| Crystal | Symmetry | Case | Functional | Remark | Surface energy [J/m²] |
|---|---|---|---|---|---|
| Co2HfSi2W (010) | Pmc21 | film 21.2 angstroms in thickness | DFT-LDA | doubtful: it includes the strain energy of another functional's geometry | 3.25 |
| As2Ta (100) | C2/m | film 8.1 angstroms in thickness | LDA (VWN) | doubtful: it includes the strain energy of another functional's geometry | 1.81 |